{"formula": "gaseous HfCp2Me2⁻", "case": "doublet, anion of: bis(cyclopentadienyl)dimethylhafnium", "xc": "ωB97X-D3(BJ)", "remark": "more diffuse functions might bind the anion more; the ion is at best metastable", "net atomic charge of hafnium in the Hirshfeld scheme [e]": 0.43, "sum of Hirshfeld atomic charges over each C5H5 ligand [e]": -0.36, "Hirshfeld charge q(CH3) of each methyl ligand [e]": -0.36, "Hf Hirshfeld spin population": 0.48, "Hirshfeld spin population on each cyclopentadienyl ligand": 0.22, "Hirshfeld spin population on each methyl ligand": 0.04}